Si3N4(0001) (β phase, NH2: 6.0 nm⁻², NH: 6.0 nm⁻²), C atom (in C7H9Ru; bonded to H, 2 C and Ru; one of 4 alike) of the adsorbed product of the step N-H* + Ru(EtCp)2 → N-Ru(EtCp)* + EtCpH, surface concentration Γ = 0.67 nm⁻² by PBEsol ΔSCF on r2SCAN+rVV10 geometries (remark: not checked against measurements; the product may have lower forms) -> core-level C 1s binding-energy shift (relative to C bonded to H, 2 C and Ru in gaseous Ru(EtCp)2, the lower in binding energy of 2 such) -1.22 eV
amorphous SiO2 surface with Si-CH3 species at an areal density of 4.1 nm⁻², C atom (in a molecule with no bond to the surface; bonded to H and 2 C; one of 5 alike) of intact adsorbed benzaldehyde, surface concentration Γ = 0.69 nm⁻² by PBEsol ΔSCF on r2SCAN+rVV10 geometries (remark: not checked against measurements; one small patch, and a learned potential made the glass; at best metastable, as a reacted form is lower) -> core-level C 1s binding-energy shift (relative to C bonded to H and 2 C in gaseous benzaldehyde, a mean over 5 such atoms) -1.12 eV
bare anatase TiO2(101), C atom (bonded to 3 H and Al; C-Al 1.97 Å) of intact adsorbed AlMe2Cl, coverage 0.86 per nm² by PBEsol ΔSCF on r2SCAN+rVV10 geometries (remark: not checked against measurements) -> core-level C 1s binding-energy shift (relative to C bonded to 3 H and Al in gaseous AlMe2Cl) -1.62 eV
hydroxylated monoclinic ZrO2(001), with 7.5 bridging OH per nm², C atom (in C8H26HfN4; bonded to 3 H and N; one of 8 alike) of reacted Hf(NMe2)4 (turned into C8H26HfN4 (with H2 from the slab, on O)), coverage 0.93 per nm² by HSE06 ΔSCF on r2SCAN+rVV10 geometries (remark: not checked against measurements; other products may be lower) -> core-level C 1s binding-energy shift (relative to C bonded to 3 H and N in gaseous Hf(NMe2)4, a mean over 8 such atoms) -0.04 eV
clean (111) surface of Cu2O, C atom (in C3H9Si; bonded to 3 H and Si; one of 2 alike) of reacted SiMe3Cl (split into C3H9Si (on Cu and O) and Cl (on Cu)), surface concentration Γ = 0.81 nm⁻² by r2SCAN ΔSCF on r2SCAN+rVV10 geometries (remark: not checked against measurements; another termination may be more stable; the surface is metastable, as it has a lower form; includes a rearrangement of the slab; other products may be lower) -> core-level C 1s binding-energy shift (relative to C bonded to 3 H and Si in gaseous SiMe3Cl) -0.98 eV, initial-state part of the C 1s shift (relative to C bonded to 3 H and Si in gaseous SiMe3Cl) 0.51 eV, final-state (screening) part of the C 1s shift (relative to C bonded to 3 H and Si in gaseous SiMe3Cl) -1.49 eV
clean (100) surface of TiN, C atom (bonded to H, 2 C and Ru; one of 5 alike) of intact adsorbed (benzene)(1,3-cyclohexadiene)ruthenium, surface concentration Γ = 0.86 nm⁻² by r2SCAN ΔSCF on r2SCAN+rVV10 geometries (remark: not checked against measurements; partly dissociated, with a bond stretched by over 18%) -> core-level C 1s binding-energy shift (relative to C bonded to H, 2 C and Ru in gaseous Ru(C6H6)(chd), a weighted mean over 9 such atoms, after adding the adsorbate-free surface's work function) -2.53 eV, initial-state part of the C 1s shift (relative to C bonded to H, 2 C and Ru in gaseous Ru(C6H6)(chd), a weighted mean over 9 such atoms, after adding the adsorbate-free surface's work function) -0.34 eV, final-state (screening) part of the C 1s shift (relative to C bonded to H, 2 C and Ru in gaseous Ru(C6H6)(chd), a weighted mean over 9 such atoms, after adding the adsorbate-free surface's work function) -2.19 eV
clean Cu(111) surface, C atom (bonded to 3 H and N; one of 6 alike) of intact adsorbed P(NMe2)3, surface concentration Γ = 1.14 nm⁻² by PBEsol ΔSCF on r2SCAN+rVV10 geometries (remark: not checked against measurements; the hole is probably overscreened in this small cell) -> core-level C 1s binding-energy shift (relative to C bonded to 3 H and N in gaseous P(NMe2)3, after adding the adsorbate-free surface's work function) -0.49 eV
nitrided SiO2 on the polar faces of 4H-SiC, C atom (bonded to 1 O at 1.43 Å and 3 Si at 1.91 to 1.95 Å; 3.1 Å from the defect's centre; 0.8 Å into the 4H-SiC from the interface at the C face (000-1) of 4H-SiC) at interstitial H (charge +1; 0.1 Å into the amorphous SiO2 from the interface at the C face (000-1) of 4H-SiC) in a stack by r2SCAN ΔSCF on HSE06 geometries (remark: atoms' shifts narrowly missed their lab check; one small model of the interface) -> core-level C 1s binding-energy shift (relative to the mean line inside the 4H-SiC without the defect) 2.86 eV